Simulation summary

| compound | space group | system | method | remark | result |
|---|---|---|---|---|---|
| TiI3(ads) on TiN(100) with N/Ti termination | - | - | r2SCAN+rVV10//rev-vdW-DF2 | the same calculation in rev-vdW-DF2 missed its lab check on binding energies | G$_{ads}$ (harmonic), 10 Pa, 200 °C -2.39 eV; G$_{ads}$ (harmonic), 10 Pa, 300 °C -2.10 eV; G$_{ads}$ (harmonic), 10 Pa, 400 °C -1.82 eV |
| Cu$_2$O(100) model of Cu native oxide with 5.6 bridging OH nm⁻² compared with amorphous SiO$_2$ with 4.1 OH nm⁻² | - | initial uptake of MoCl5 after the inhibitor bis(dimethylamino)dimethylsilane (100 Pa; a layer with a one-molecule gap in each cell wherever it stays), gas-phase precursor at a pressure of 10 Pa | transition-state theory on r2SCAN+rVV10 (no better than guessing on published processes) | this method missed its lab check on sticking probabilities; first steps on ideal surfaces, not a film's selectivity; one patch of a glass that a learned potential made; the slab has a lower form; this approach missed its lab check on selectivity; uptake on oxidised Cu may be too high | orders of magnitude in uptake-rate ratio, oxidized Cu over SiO$_2$, at 250 °C 4.9 |
| [Zr(OH)$_5$(H$_2$O)]⁻ = [Zr(OH)$_6$]²⁻ + H⁺ (aqueous) | - | - | ωB97M-V/SMD//B3LYP-D4 with 12 explicit outer waters plus a DLPNO-CCSD(T) correction found without them | the same calculation in ωB97M-V/SMD missed its lab check; the method's mean absolute error on like measurements is 1.9 log units | pK_a at 25 °C 10.8 |
| adsorbed Rh(PF$_3$)$_3$ on the Si-terminated (011) surface of MnP-type RhSi (axis convention b < a < c) | - | - | rev-vdW-DF2 | this method missed its lab check | E$_{form}$ using solid Rh and HF, PH$_3$ and H$_2$ gases as references -7.90 eV |
| HfSiO4 | I41/amd | vacancy of Si, net spin 1 μB at charge -3 and 0 μB at charge -4, in a metastable form at charge -4 | HSE06 | one charge is never the lowest (negative U); such values missed their lab check | emission linewidth at 0 K for electron capture by the -3 charge state 0.58 eV |
| near-interface N vacancy in SiO$_2$/Si$_3$N$_4$ | - | 6.2 Å from interface 2 in a-Si$_3$N$_4$, coordinated by 3 Si | HSE06 | one site in one model; this method missed its lab check | Fermi contact coupling of 29Si at the atom carrying the most spin, charge state -4 -991.5 MHz |
| P42/nmc tetragonal ZrO$_2$, La on 6.25% of cation sites, compensating O vacancies on 1.56% of O sites | - | coherent with the (001) plane of the polar phase at -1% biaxial strain, in its own most stable orientation, one SQS supercell (Zr$_{30}$La$_2$O$_{63}$) | r2SCAN+rVV10 | - | average AIM (Bader) charge of La 2.14 e; average AIM (Bader) charge of Zr 2.69 e; average AIM (Bader) charge of O -1.35 e |
| substitutional F at the O site in a-InGaZnO with In:Ga:Zn = 4:1:1 | - | O site coordinated by one Ga (2.00 Å), one Zn (2.07 Å) and two In (2.27, 2.30 Å) in the pristine host | HSE06 (relaxed in HSE06) | a learned potential made the glass; not checked against measurements; one site in one model | O-vacancy filling reaction energy vs. ½F$_2$ (q$_{empty}$ = +2, q$_{filled}$ = +1, E$_F$ at CBM, favorable below zero) -3.80 eV |
| RuO$_4$ precursor or reactant on an unpassivated cubic TaN (100) surface, distorted | - | associative (non-dissociative) adsorption at 0.65 nm⁻² | rev-vdW-DF2 | partly dissociated, with a bond stretched by over 18%; the thin slab distorts; the surface is metastable, as it has a lower form; a bond of the surface opens | min. d(O–Ta), adsorbate O to surface Ta 1.82 Å |
| cyclo[CH$_2$CH$_2$CH$_2$CH$_2$CH$_2$CH]* -> cyclo[CH$_2$CH$_2$CH$_2$CH$_2$CHCH]* + H* on Si-terminated Mo$_3$Si(110) | - | - | harmonic transition-state theory on rev-vdW-DF2 | this method missed its lab check on barriers | lg(k$_{fwd}$/s⁻¹) at 200 °C 2.3; lg(k$_{fwd}$/s⁻¹) at 300 °C 4.2; lg(k$_{fwd}$/s⁻¹) at 400 °C 5.6; log10 of the reverse reaction rate per site in s⁻¹ at unit coverages and 300 °C 10.5 |
| O-precovered Ru(0001) (0.25 ML, hcp sites, 2×2) | - | O atom (in C8H10O2Ru; bonded to C, and to Ru of the surface; one of 2 alike) of the adsorbed product of the step Ru(dmbd)(CO)3 → Ru(dmbd)(CO)2* + CO* (dmbd = 2,3-dimethylbutadiene), areal coverage of 0.99 per square nanometer | r2SCAN on r2SCAN+rVV10 geometries | the product may have lower forms | initial-state Bader charge of O (no core hole) -1.11 e; Bader charge on core-ionised O, counting the hole's positive charge -0.74 e; screening electrons gained by the adsorbate with the core hole (Bader count, which overstates charge transfer) 0.87; peak-to-peak variation of the initial-state oxygen 1s shift among like atoms 0.05 eV |
| amorphous Al$_2$O$_3$ with 7.2 OH/nm² | - | reaction Mo(cht)(CO)3 → Mo(cht)(CO)2* + CO (Mo(cht)(CO)3 = tricarbonyl(cycloheptatriene)molybdenum) at a full inhibitor layer of (dimethylamino)trimethylsilane (bound by SiMe3(NMe2) + H* → SiC3H9* + C2H7N; 2.7 per nm²), 1.11 nm² surface unit cell, gas-phase pressure of 10 Pa | transition-state theory on ωB97M-V//r2SCAN+rVV10 | not checked against measurements; a spectator ligand has slipped on or left its metal; one patch of a glass that a learned potential made; the slab has a lower form; with estimated vibrations | log10 of net reaction events per site per second at 150 °C, disregarding competing reactions -17.8; log10 of net reaction events per site per second at 250 °C, disregarding competing reactions -14.9; log10 of net reaction events per site per second at 350 °C, disregarding competing reactions -12.8 |
| CaF2 | Fm-3m | H on F's site | HSE06 | - | nearest-neighbour H–F distance, charge state +2 1.12 Å; off-centre displacement of the H atom at charge +2 1.44 Å; nearest-neighbour H–Ca distance, charge state -2 2.40 Å; off-centre displacement of the H atom at charge -2 2.15 Å |
| perovskite phase of SrSnO$_3$ | - | P21/c phase, (111) film, biaxial strain of +2% | GGA-PBEsol | not checked against measurements | strain energy with respect to the stress-free structure 40.1 meV per formula unit; ½(σ$_{11}$ + σ$_{22}$) in the film plane (positive when tensile) 4.9 GPa |
| tantalum–thallium neutral-atom pair in isolation | - | minimum-energy electronic state among those found | scalar-relativistic r2SCAN | - | energy difference ΔE between the second-lowest and lowest electronic configurations found at a separation of 0.5 Å 0.24 eV; energy difference ΔE between the second-lowest and lowest electronic configurations found at a separation of 0.6 Å 0.19 eV; energy difference ΔE between the second-lowest and lowest electronic configurations found at a separation of 0.7 Å 0.15 eV; energy difference ΔE between the second-lowest and lowest electronic configurations found at a separation of 0.8 Å 0.03 eV; energy difference ΔE between the second-lowest and lowest electronic configurations found at a separation of 0.9 Å 0.06 eV; energy difference ΔE between the second-lowest and lowest electronic configurations found at a separation of 1 Å 0.12 eV |
| a single Mo adatom on Ta(110) with Ti in a quarter of its top layer | - | - | GGA-PBEsol | the added element's arrangement is assumed | minimum adatom–Ta distance in the ground-state adsorption geometry 2.45 Å; adatom height at the lowest-energy site, relative to the outermost atom of the clean surface 1.65 Å; Bader charge in the ground-state adsorption site -0.54 e; absolute value of the Hirshfeld-projected spin moment on the adatom, most stable site 0.00 Bohr magnetons |
| amorphous SiO2 with 4.1 OH per nm² | - | (cyclopentadienyl)tris(dimethylamido)hafnium adsorbed on a full inhibitor layer of butyl(dimethylamino)dimethylsilane (bound by SiMe2(nBu)(NMe2) + H* → SiC6H15* + C2H7N; 2.1 per nm²), 1.45 nm² cell | rev-vdW-DF2//r2SCAN+rVV10 | not checked against measurements; one patch of a glass that a learned potential made; the slab has a lower form | non-dissociative adsorption energy (negative if bound) -0.71 eV |
| amorphous Si$_3$N$_4$ with NH$_2$ and NH surface densities of 4.3 and 4.3 nm⁻² | - | etch step (*N)2SiF2 + HF(g) + NH3(g) → (*N)SiF3 + *NH + NH3(g) (HF breaking the Si-N back bond, with NH3 as the proton's relay; once the site has reacted with 1 HF), 1.16 nm² slab cell, reaction at the Si with starting bonds of 1.59 and 1.61 Å to F and 1.73 and 1.75 Å to N, of which the 1.75 Å one is cleaved | RPBE//r2SCAN+rVV10 | not checked against measurements; one patch of a glass that a learned potential made; one site of one small amorphous model; the surface is metastable, as it has a lower form | co-adsorption energy of the two reactant molecules (negative if bound) -0.63 eV |
| a-InGaZnO$_4$ (cooling rate 270 K/ps) | - | O atom (bonded to 2 In and 1 Ga; to 3 In and 1 Ga without the defect; 2.19 Å from the defect) at an O vacancy (charge 0; the missing O was bonded to 2 In and 1 Ga; nearest metals Ga at 1.1 Å, In at 2.0 Å, In at 3.0 Å, Zn at 3.2 Å and In at 3.6 Å) | r²SCAN | not checked against measurements; a learned potential made the glass; includes a lasting rearrangement of the glass; with the core hole its sign may differ | initial-state O 1s core-level binding energy shift relative to the O average in the defect-free film 0.14 eV; initial-state O 1s core-level binding energy shift relative to the same atom in the defect-free structure -0.24 eV |
| gallium(III) arsenide | No. 216 | (111) CTB, rotational twin, 2% biaxial compressive strain in-plane, periodic images 36 Å apart | TASK on r2SCAN geometries | not checked against measurements | computed bandgap of the fault-free crystal 1.802 eV |
| gallium(III) phosphide | - | vacancy on the phosphorus sublattice next to a vacancy on the gallium sublattice, charge -3, spin 1/2, about Cs symmetry, nucleus: P with 4 Ga at 2.35 to 2.39 Å, 2.39 Å from the atom with the most spin, mean of 2 alike | DD-PBE0 on HSE06 geometries | - | Voronoi spin population of the atom 0.058 electrons |
| COH* on Ni/Si-terminated NiSi(111) | - | - | rev-vdW-DF2 | this method missed its lab check | formation energy w.r.t. CH$_4$(g) + H$_2$O(g) + H$_2$(g) 2.03 eV |
| dissociation of adsorbed C2 into 2 C adatoms on Mo(111) | - | - | RPBE//rev-vdW-DF2 | not checked against measurements | reaction energy with each species adsorbed separately 0.76 eV |
| gaseous CrOF⁻ | - | quintet, anion of: fluorooxochromium | ωB97X-D3(BJ) | - | zero-point energy E$_{ZP}$ 0.098 eV |